Simulation summary

1. KAcSiO₄ (space group Pnma), (111) slab: r2SCAN surface energy 0.93 J/m²
2. Y₈Ir₃Pd₂₁ (space group Fm-3m): r2SCAN energy of formation -0.80 eV per atom
3. GaAsO₄ (gallium arsenate) (space group P2₁/c): G0W0 from r2SCAN calculated band gap by G0W0 5.64 eV
4. LiMg₄InO₆ (space group Cmmm): r2SCAN+rVV10 calculated band gap 3.46 eV
5. Zr3WN6 (space group Ia-3): r2SCAN volume 12.5 Å³ per atom
6. Bi3O4I (space group P2/c): r2SCAN+rVV10 volume 20.5 Å³ per atom
7. Na₈Mg₂In₄SnGeTeSe₄S₁₁ (space group P1): r2SCANh net moment 0.00 μB per atom
8. GdHf₃Ti₈O₂₃Cl (space group P1): r2SCAN density 5.73 g/cm³, energy above competing phases 67 meV/atom, cohesive energy 6.92 eV/atom
9. SrBi₂O₆ (space group P-31m): HSE06+D3 calculated least direct gap 3.15 eV, calculated band gap with spin-orbit coupling 3.05 eV, density 7.22 g/cm³, energy above competing phases 45 meV/atom [experimental value: optical gap = 2.0 eV (diffuse reflectance)]
10. Sr₂Bi (space group P4/nmm): r2SCAN net moment 0.00 μB per atom
11. CsY₄Ge₅ (space group Cmcm): PBEsol density 5.24 g/cm³, energy above competing phases 43 meV/atom, states at Fermi level 0.55 per eV per atom
12. LiCu₂O₄ (space group Fd-3m): r2SCAN largest atomic moment 0.77 μB, magnetisation 0.52 T, size of the spin polarisation at Fermi level 100 %, lead of parallel spins over the best other order 21 meV per magnetic atom
13. Sr₆CuNi₄O₁₅ (space group C2): r2SCAN energy of formation -2.04 eV per atom
14. ScH₂Br (space group P2₁/m): r2SCAN energy of formation -0.98 eV per atom
15. Ta₂CSe (space group R-3m): r2SCAN energy of formation -0.77 eV per atom
16. MnCoPtAl (space group P4/nmm): r2SCAN energy above competing phases 26 meV/atom, states at Fermi level 0.23 per eV per atom
17. Ba₄AgTa₃O₁₂ (space group R-3): the study of doping limits (r2SCAN, against HSE06's band edges) p-type doping limit above the valence-band top 0.43 eV
18. Ag2BeSiSeS3 (space group Pc): r2SCAN+rVV10 energy of formation -0.60 eV per atom
19. Ni₂Zn₃Ge (space group Fd-3m), (100) slab: the study of adsorption in HSE06+D4 (starting from r2SCAN+rVV10's structures) adsorption energy of O by HSE06+D4 0.13 eV
20. PaOF3 (space group R-3c): r2SCAN+rVV10 bulk modulus 89 GPa
21. Ag₇Nb₈O₂₄ (space group R3): r2SCAN energy of formation -2.11 eV per atom
22. SrCaAgIO6 (space group Pc): HSE06 energy of formation -1.49 eV per atom
23. LiNbPd16Zn8Al6 (space group Fm-3m): r2SCAN density 9.09 g/cm³, energy above competing phases 42 meV/atom, cohesive energy 4.01 eV/atom, states at Fermi level 0.36 per eV per atom
24. CaCu3Ti4O12 (space group Im-3), neutral O vacancy: r2SCAN change of the net moment by a vacancy 0.64 μB